Formula	Space group	Functional	Remark	Heat of formation [eV per atom]
HgZn3S3Se	P3m1, #156	PET-OMat-S (machine-learned potential)	-	-0.59
Ga3As2Sb	P3m1, #156	SCAN	doubtful: it includes the strain energy of another functional's geometry	-0.28
CoPtFe2	Pmmm	DFT-PBEsol	-	-0.06
LaLuTaNbO8	P2	DFT-PBEsol	-	-3.27
Ga6As2PSb3	P31m, #157	SevenNet-l3i5 (machine-learned potential)	-	-0.21
HfZrO4 (HZO)	P21/c, #14	DFT-PBE	-	-3.43
Ba2SrPBi	P4/mmm, #123	MACE-MPA-0 (machine-learned potential)	-	-0.91
Cs4BiNbCl12	P-3m1, #164	MACE-MPA-0 (machine-learned potential)	-	-1.71